Calculated properties

r2SCAN run on Mg₅Pd₄Sn (P4/mmm) finished: lightness in the CIE L*a*b* color space = 89, CIE 1976 a* coordinate = 1, colour coordinate b* = 6, CIELAB chroma C* = 6
r²SCAN+U run on K2FeIrO6 (Fm-3m) finished: lightness in the CIE L*a*b* color space = 65, CIE 1976 a* coordinate = -12, colour coordinate b* = 7, CIELAB chroma C* = 14
r2SCAN run on La₂Pd₄Ga₃Bi (P-4m2) finished: lightness in the CIE L*a*b* color space = 81, CIE 1976 a* coordinate = -2, colour coordinate b* = 18, CIELAB chroma C* = 18
r2SCAN run on Sr₃Rh₂Ga₉ (Immm) finished: lightness in the CIE L*a*b* color space = 78, CIE 1976 a* coordinate = 0.00, colour coordinate b* = 3, CIELAB chroma C* = 3